First-principles data

Ag3Cd2 (space group Immm, #71), under uniaxial strain of -4.5% in the [001] direction by PET-OMat-S (machine-learned potential) => atomic volume 18.9 Å³ per atom
PbMnLa (space group P4/nmm, #129) by WC (remark: not the ground state) => DOS near E_F (about ±0.2 eV) 0.850 states/eV per atom, near-E_F spin polarization -38.53 %, largest atomic spin magnetic moment 3.674 Bohr magnetons
AlBAs2 (space group P-4m2, #115), under uniaxial strain of -1.6% in the [001] direction by MS2 => strain energy 2.366 meV per atom, axial stress under uniaxial loading (tensile positive) -2.588 GPa
TiHf2N2 (space group R-3m, #166) by PBEsol => in-plane ρ_0 × λ (⊥ c) 30.83 10⁻¹⁶ Ω m², ρλ product along [001] 20.95 10⁻¹⁶ Ω m², Poisson's ratio (Hill) 0.260, polycrystalline P-wave velocity 5.689 km/s, polycrystalline transverse sound velocity 3.241 km/s, elastic Debye temperature θ_D 459.1 K
Mo4W2Nb3 (space group P-3m1, #164) by r2SCAN (remark: doubtful) => DOS near E_F (about ±0.2 eV) 0.521 states/eV per atom
Mo3NbTa (space group I4mm, #107) by SevenNet-0 (machine-learned potential) => atomic volume 16.8 Å³ per atom
Mo2W (space group P-1, #2), biaxial ε_∥ = -3%, (010) plane by PET-MAD-S 1.6 (machine-learned potential) (remark: without LO-TO splitting) => highest phonon wavenumber at q = 0 (without LO–TO splitting) 241 cm⁻¹
PdCo2Y3 (space group P4/mmm, #123) by HISS => calculated E_g 0.00 eV
InLa2Si2 (space group Immm, #71) by PBEsol (remark: without LO-TO splitting) => highest phonon wavenumber at q = 0 (without LO–TO splitting) 373 cm⁻¹
KScSe2 (space group R3m, #160) by PBEsol => ΔE_f -1.51 eV/atom
Sc2InAlN4 (space group R3m) by PET-OMAD-S (machine-learned potential) => arithmetic mean of the Voigt and Reuss shear moduli 124.6 GPa, polycrystalline Young's modulus (Hill) 310.6 GPa, elastic tensor component C11 386.3 GPa, elastic tensor component C12 123.5 GPa, elastic tensor component C13 99.73 GPa, elastic tensor component C33 415.5 GPa
Al3GaN3P (space group Amm2, #38) by r2SCAN+D3(BJ) => atomic volume 12.7 Å³ per atom
Al2GaN2P (space group Cm, #8) by r2SCAN => DOS near E_F (about ±0.4 eV) 0.065 states/eV per atom, highest Γ-point phonon frequency of the simulation cell 723.8 cm⁻¹
GaAg2ScS4 (space group I-4, #82) by PBEsol => static dielectric constant 10.0
Bi3InS6 (space group R3m) by DD-RSH-CAM+SOC => calculated smallest valence-to-conduction band gap at the same k-point 0.869 eV
Sn3Mn4Ca4Ge (space group I4mm, #107), lattice fixed to that of Sr4Mn4Sn3Ge by HSEsol => magnetic moment per atom 1.60 μB per atom
Al2ZnMgSr (space group Imm2, #44) by LDA => atomic volume 21.5 Å³ per atom
MoP2 (space group P-6m2) by PET-OMAD-S (machine-learned potential) => atomic volume 15.9 Å³ per atom
In2Ni3Te2 (space group R-3m, #166) by LDA => DOS near E_F (about ±0.2 eV) 0.542 states/eV per atom
Ti4Mg3 (space group P6/mmm) by LDA => DOS near E_F (about ±0.2 eV) 1.457 states/eV per atom
Ti3NbTa2C3 (space group P3m1, #156) by r2SCAN+D3(BJ)-ATM => ΔE_f -0.71 eV/atom
Hg3S2Se (space group Immm, #71), lattice fixed to that of Cd3S2Se by PBEsol => DOS near E_F (about ±0.2 eV) 0.437 states/eV per atom
Sn3H12GaN (space group R3m, #160) by vdW-DF2 (remark: doubtful: the cell is unstable against strain in DFT) => elastic tensor component C11 10.25 GPa, elastic tensor component C12 7.05 GPa, elastic tensor component C13 4.91 GPa, elastic tensor component C33 13.38 GPa, elastic tensor component C44 2.67 GPa
Hg4MgSeTe4 (space group Imm2, #44) by PBEsol => compression modulus 42 GPa